amorphous HfO2 with 6.7 OH per nm², reaction O-[C5H13O2Si]* + Hf(NMe2)4 → O-Hf(NMe2)3* + [C5H13O2Si]NMe2* (Hf(NMe2)4 = tetrakis(dimethylamido)hafnium) at a full inhibitor layer of trimethoxy(propyl)silane (bound by Si(nPr)(OMe)3 + H* → SiC5H13O2* + CH4O; 2.5 per nm²), less one molecule per cell,, 1.19 nm² cell by HSE06-D3(BJ)//r2SCAN+rVV10 (remark: not checked against measurements; from a constrained structure, not a true saddle; one patch of a glass that a learned potential made; the true top may be higher) => transition-state energy relative to the separated reactants 0.52 eV, energy barrier with respect to the adsorbed state 1.54 eV
amorphous SiO2 with 4.1 OH per nm², reaction O-[C4H12NSi]* + AlMe2(OiPr) → O-AlMe(OiPr)* + [C4H12NSi]Me (AlMe2(OiPr) = isopropoxodimethylaluminium) at a full inhibitor layer of bis(dimethylamino)dimethylsilane (bound by SiMe2(NMe2)2 + H* → SiC4H12N* + C2H7N; 2.1 per nm²), 1.45 nm² cell by optB88-vdW//r2SCAN+rVV10 (remark: not checked against measurements; one patch of a glass that a learned potential made; the slab has a lower form) => transition-state energy relative to the separated reactants 0.54 eV, energy barrier with respect to the adsorbed state 2.00 eV, energy of the adsorbed products relative to the separated reactants -1.59 eV, energy of the separated products relative to the separated reactants -0.23 eV
bare W(110), reaction Hf(NMe2)4 → Hf(NMe2)3* + NMe2* (Hf(NMe2)4 = tetrakis(dimethylamido)hafnium) at a full inhibitor layer of C6H6 (bound by C6H6 → C6H5* + ½ H2; 2.7 per nm²), 1.48 nm² cell by rev-vdW-DF2//r2SCAN+rVV10 (remark: not checked against measurements; from a constrained structure, not a true saddle; the inhibitors move aside, over an unknown barrier) => transition-state energy relative to the separated reactants 2.22 eV, energy barrier with respect to the adsorbed state 3.01 eV, change in transition-state energy due to the inhibitor (inhibited − uninhibited, most favorable site on each) 5.22 eV
pristine Ru(0001), reaction Hf(OtBu)4 → C16H35HfO4* + H* (by C-H scission; Hf(OtBu)4 = tetrakis(tert-butoxo)hafnium) at a full inhibitor layer of butanal (bound by butanal → C4H7O* + ½ H2; 3.8 per nm²), less one molecule per cell,, surface cell area 1.57 nm² by rev-vdW-DF2//r2SCAN+rVV10 (remark: not checked against measurements) => transition-state energy relative to the separated reactants 0.09 eV, energy barrier with respect to the adsorbed state 1.09 eV, change in transition-state energy due to the inhibitor (inhibited − uninhibited, most favorable site on each) 1.64 eV, energy of the adsorbed products relative to the separated reactants -0.56 eV